First-principles data

| crystal | symmetry | case | method | remark | result |
|---|---|---|---|---|---|
| MnFeCoNi | P3m1 | - | PET-OMat-S (machine-learned potential) | - | energy of formation 0.0 eV/atom |
| (110) face-centered cubic Ru surface | - | 16.0-Å-thick slab | EAM (force field) | - | surface energy 2.9 J/m2 |
| Hf2PtAu | - | (001) film, about 13 Å thick (on the ordered crystal's own axes), with Ti for the outermost Hf | GGA-PBEsol | - | work function 3.7 eV |
| CBiO3 | R-3m, no. 166 | - | HSE06+D3 | - | calculated band gap 2.6 eV |
| PtTa | Pmma, no. 51 | point defect Al_Pt, substituted fraction x = 1/16 | r2SCAN meta-GGA | - | density of states within about 0.4 eV of the Fermi level 0.695 states/eV per atom |
| CdI2-type SiS2 | P-3m1 | - | r²SCAN+rVV10 | - | hole mass (harmonic mean over directions) 0.490 m_e |
| AsSeCl | P3m1, no. 156 | two-dimensional (2D) nanosheet, 1L nanosheet | rev-vdW-DF2 | doubtful | electron affinity 4.4 eV |
| TiVN | P4/nmm | (100) surface, 4.5 Å film | BEEF-vdW | - | surface energy 2.7 J/m2 |
| ZnCdMg2Te4 | I-42m, no. 121 | point defect V_Cd^×, 32 atoms per supercell | r2SCAN meta-GGA | - | mean outward shift of the defect site's first shell of neighbours -0.036 Å; largest shift of a host atom 0.122 Å |
| Fe5Al8 | I-43m | - | DFT-LDA | - | energy of formation -0.3 eV/atom |
| MnTi2Te6 | - | point defect Mn_Te^× (next to 2 Mn and 1 Ti) in a sheet, 27 atoms per supercell | r2SCAN meta-GGA | - | density of states within about 0.4 eV of the Fermi level 0.474 states/eV per atom; spin polarisation near the Fermi level -15.94 %; net spin moment of the cell 12.43 μB; largest spin moment on one atom 3.766 μB |
| InPd4Pt2 | C2/m, no. 12 | - | PET-MAD-S 1.6 (machine-learned potential) | without LO-TO splitting | top optical phonon 196 cm-1 |
| (010) Si2GeN4 surface | P21/m, no. 11 | 5.9-Å-thick slab | r2SCAN meta-GGA | - | electron affinity 4.4 eV |
| CrGaInScO6 | R3, no. 146 | - | GGA-PBEsol | - | shear modulus (Hill average) 81.94 GPa; Young's modulus (Hill average) 216.0 GPa; elastic constant C11 324.8 GPa; elastic constant C12 166.3 GPa; elastic constant C13 133.6 GPa; elastic constant C33 275.2 GPa |
| Nb2IrRh | P4/mmm | - | PBEsol+DMFT | - | largest lasting moment of a d shell in the paramagnet 0.143 μB; largest instantaneous moment of a d shell 1.723 μB |
| (11-20) Cu5Co3 surface | R-3m, no. 166 | 3.7-Å-thick slab | r2SCAN meta-GGA | doubtful | spin polarisation near the Fermi level -42.34 % |
| NbTiCr2N4 | P1, no. 1 | point defect Cl_N (site 5 of 8), substituted fraction x = 1/16 | GGA-PBEsol | doubtful | substitution energy 3.1 eV |
| (100) NaRbSe surface | P4/nmm, no. 129 | 9.6-Å-thick slab | HSEsol | - | calculated band gap 2.5 eV |
| Hf3S4Te2 | P3m1, no. 156 | point defect V_Hf^× (site 2 of 3), 36 atoms per supercell | r²SCAN+D3(BJ) | doubtful: the cell, or its vacuum, may be too small for this result | density of states within about 0.4 eV of the Fermi level 0.175 states/eV per atom |
| Co3Ir3WNb | Amm2, no. 38 | point defect Cu_Ir (site 1 of 2), substituted fraction x = 1/12 | HSE06 hybrid DFT | - | density of states within about 0.4 eV of the Fermi level 0.350 states/eV per atom; spin polarisation near the Fermi level 18.35 %; net spin moment of the cell 16.71 μB; largest spin moment on one atom 2.039 μB |
| Mn2CrC | Cmcm, no. 63 | - | r2SCAN meta-GGA | - | density of states within about 0.4 eV of the Fermi level 0.940 states/eV per atom |
| (100) Zn2CdSSe2 surface | I-4m2, no. 119 | 4.0-Å-thick slab | GGA-PBEsol | - | surface energy 0.3 J/m2 |
| VCu2S4 | - | point defect P_S in a sheet, substituted fraction x = 1/16 | r2SCAN meta-GGA | doubtful | work function 6.0 eV |
| MgZnGa | P-6m2 | (11-20) surface, 8.7 Å film | r²SCAN+D3(BJ) | - | surface energy 1.1 J/m2 |